Calculated properties

formation of Mo(NH2)F5* and HF* from Mo(NH2)F6* and H* on the (001) facet of β-Mo2N terminated by both molybdenum and nitrogen by rev-vdW-DF2 (remark: this method puts whole depositions too far uphill) -> reaction energy at infinite separation of the adsorbed species 0.43 eV
bare Mo(110), one impact of a neutral 5 eV F atom, incident along the normal, aimed at a point 0.1 Å from the highest Mo atom, on a line that passes 0.10 Å from Mo at the top and 1.47 Å from Mo 2.1 Å below the top, slab at 0 K, depths below the host's highest atom, negative above it by r²SCAN molecular dynamics (remark: the total energy wasn't well conserved; one trajectory, not a mean) -> ΔE_pot(t = 75.1 fs) 2.01 eV
α-cristobalite SiO2(101) surface with a single-silanol density of 4.9 nm⁻², reaction O-H* + MoCl5 → O-MoCl4* + HCl, 1.63 nm² cell, gas at 10 Pa by transition-state theory on HSE06-D3(BJ)//r²SCAN+rVV10 (remark: r2SCAN+rVV10 missed its lab check on sticking probabilities; a higher saddle may lie on the way; includes a surface proton's move) -> log10 of the site-normalized net reaction rate in s⁻¹ at 150 °C, with competing channels neglected 4.2, log10 of the site-normalized net reaction rate in s⁻¹ at 250 °C, with competing channels neglected 4.1, log10 of the site-normalized net reaction rate in s⁻¹ at 350 °C, with competing channels neglected 4.1, log10 of the site-normalized net reaction rate in s⁻¹ at 450 °C, with competing channels neglected 4.1
amorphous In-Ga mixed oxide with a molar In-to-Ga ratio of 1:1, O atom (bonded to 3 Ga at 1.81 to 2.04 Å), defect-free, quenched sample 3 by LAK on r²SCAN geometries (remark: such values missed their lab check; a learned potential made the glass) -> electric quadrupole coupling constant C_Q of the O-17 nucleus 5.42 MHz